Computed values

Formula  Case  Method  Remark  Si-Cl distance in the transition state (breaking bond) [Å]  Magnitude of the transition state's imaginary frequency (rigid slab) [cm-1]  Net Bader charge on the adsorbate in the transition state [e]  Zero-point correction to the forward barrier [eV]
Cl transfer from adsorbed SiCl$_{4}$ to the surface, leaving adsorbed SiCl$_{3}$, on Si-terminated C54-TiSi$_{2}$(111) already bearing 1.7 C$_{6}$H$_{6}$ per square nanometer  surface cell area 1.82 nm²  rev-vdW-DF2  -  2.15  108  -0.33  -0.03
reaction Si2Cl6* → SiCl2SiCl3* + Cl* on Si-terminated PtSi(011) (axes b < a < c) precovered with 3.8 CH3 per nm²  surface cell area 1.58 nm²  rev-vdW-DF2  DFT didn't follow the whole path  2.10  61  -0.31  -0.02
the reaction SiCl3CH3* → SiCl2CH3* + Cl* on Co/Si-terminated CoSi2(110)  -  rev-vdW-DF2  -  2.32  31  -0.35  -0.03
dissociation of adsorbed Si$_{2}$Cl$_{6}$ into adsorbed SiCl$_{2}$SiCl$_{3}$ and adsorbed Cl on the Si-terminated (021) surface of ZrSi$_{2}$ (c < a < b setting)  -  rev-vdW-DF2  DFT didn't follow the whole path  2.11  54  -0.29  -0.02